DFT results

Cu1 O1 (101) (P42/mmc), 10.1 Å thin film; GGA-PBE; D(E) averaged from about 0.2 eV below to about 0.2 eV above EF 0.572 states/eV per atom
Nb1 Se2 (P63/mmc); PBE+D3(BJ); D(E) averaged from about 0.2 eV below to about 0.2 eV above EF 0.858 states/eV per atom
Hf1 S1 Te1 (C2/m), atomically thin sheet, 2-layer; LDA; D(E) averaged from about 0.2 eV below to about 0.2 eV above EF 0.171 states/eV per atom
TaSnSe4 (C2/m), sheet, 2 layers; PBE+D3(BJ); D(E) averaged from about 0.2 eV below to about 0.2 eV above EF 0.285 states/eV per atom
CaBi2 (Cmcm), (110) surface, 9.1 Å film; GGA-PBE; D(E) averaged from about 0.2 eV below to about 0.2 eV above EF 0.391 states/eV per atom
NiSn (Pnma), (110) surface, 9.6 Å film; r2SCAN+rVV10; D(E) averaged from about 0.2 eV below to about 0.2 eV above EF 0.523 states/eV per atom
Zr, (11-20) film, about 8 Å thick; LDA; D(E) averaged from about 0.2 eV below to about 0.2 eV above EF 1.253 states/eV per atom
4Hc-TaSe2 (P63mc), sheet, 2 layers; r²SCAN; D(E) averaged from about 0.2 eV below to about 0.2 eV above EF 0.754 states/eV per atom
Mg2 Pt1 Si1 (10-10) (P63/mmc), 11.1 Å thin film; GGA-PBEsol; D(E) averaged from about 0.2 eV below to about 0.2 eV above EF 0.333 states/eV per atom
Ag, film, in (001) orientation,, thickness ~12 Å, Cu replacing the outermost Ag atoms; r²SCAN; D(E) averaged from about 0.2 eV below to about 0.2 eV above EF 0.247 states/eV per atom
Ni1 Ru1 Si4 (11-20) (R-3m), 5.8 Å thin film; GGA-PBE (remark: doubtful); D(E) averaged from about 0.2 eV below to about 0.2 eV above EF 0.442 states/eV per atom
ordered NbAs0.5P0.5 (100) (Imm2), 8.4 Å thin film; PW91; D(E) averaged from about 0.2 eV below to about 0.2 eV above EF 0.697 states/eV per atom
C1 Hf1 N2 Zr2 (001) (Immm), 4.9 Å thin film; GGA-PBE; D(E) averaged from about 0.2 eV below to about 0.2 eV above EF 0.404 states/eV per atom
Mn1 Se2 Zn1 (10-10) (P-3m1), 6.5 Å thin film; GGA-PBEsol; D(E) averaged from about 0.2 eV below to about 0.2 eV above EF 0.340 states/eV per atom; spin polarization near EF -24.52 %; largest local spin magnetic moment μ_spin 4.048 μB
ScNbInC (P63mc); GGA-PBE; D(E) averaged from about 0.2 eV below to about 0.2 eV above EF 0.348 states/eV per atom; Hill-averaged shear modulus GH 86.09 GPa; Hill Young's modulus EH 208.2 GPa; elastic tensor component C11 254.6 GPa; elastic tensor component C12 65.05 GPa; elastic tensor component C13 53.31 GPa
Cr1 Ge1 Te2 (Pnnm); LDA; D(E) averaged from about 0.2 eV below to about 0.2 eV above EF 0.270 states/eV per atom; spin polarization near EF 93.46 %; largest local spin magnetic moment μ_spin 3.720 μB
MnNi2Si (Fm-3m), (110) surface, 4.0 Å film; GGA-PBE; D(E) averaged from about 0.2 eV below to about 0.2 eV above EF 0.614 states/eV per atom; spin polarization near EF -9.41 %; largest local spin magnetic moment μ_spin 3.859 μB
TiMoN2 (P-6m2), (11-20) surface, 8.5 Å film; GGA-PBEsol; D(E) averaged from about 0.2 eV below to about 0.2 eV above EF 0.526 states/eV per atom
NbW2S6 (Cm); PBE+D3(BJ); D(E) averaged from about 0.2 eV below to about 0.2 eV above EF 0.323 states/eV per atom
Ge2 Ni1 Pt1 (010) (Pmn21), 5.6 Å thin film; RPBE; D(E) averaged from about 0.2 eV below to about 0.2 eV above EF 0.606 states/eV per atom
Sn1 Ti2 Zn1 (110) (Pmmm), 9.5 Å thin film; GGA-PBEsol; D(E) averaged from about 0.2 eV below to about 0.2 eV above EF 1.085 states/eV per atom
MoReS4 (C2/m), sheet, 2 layers; GGA-PBE; D(E) averaged from about 0.2 eV below to about 0.2 eV above EF 0.458 states/eV per atom
Fe1 Rh1, film, in (110) orientation,, thickness ~10 Å, In replacing the outermost Fe atoms; GGA-PBE; D(E) averaged from about 0.2 eV below to about 0.2 eV above EF 0.657 states/eV per atom; spin polarization near EF -45.88 %; largest local spin magnetic moment μ_spin 3.222 μB
CrNb2CN2 (Imm2), (010) surface, 6.5 Å film; GGA-PBEsol; D(E) averaged from about 0.2 eV below to about 0.2 eV above EF 0.460 states/eV per atom; spin polarization near EF 11.19 %; largest local spin magnetic moment μ_spin 2.018 μB